Simulation summary

crystal; space group; method; result
CaP₄Sr₂; Fdd2; r2SCAN+rVV10; "rms displacement along one axis at 0 K (Sr) 0.043 Å; rms displacement along one axis at 0 K (Ca) 0.057 Å; rms displacement along one axis at 0 K (P) 0.053 Å"
B₈Nb₇Ru₆; P6/m; r²SCAN; "rms displacement along one axis at 0 K (Nb) 0.030 Å; rms displacement along one axis at 0 K (Ru) 0.031 Å; rms displacement along one axis at 0 K (B) 0.055 Å"
AlGaO₃; Pna2₁; r²SCAN; "rms displacement along one axis at 0 K (Ga) 0.035 Å; rms displacement along one axis at 0 K (Al) 0.044 Å; rms displacement along one axis at 0 K (O) 0.051 Å"
Al₁₈Mg₃V₂; Fd3̄m; r²SCAN; "rms displacement along one axis at 0 K (Mg) 0.065 Å; rms displacement along one axis at 0 K (V) 0.037 Å; rms displacement along one axis at 0 K (Al) 0.054 Å"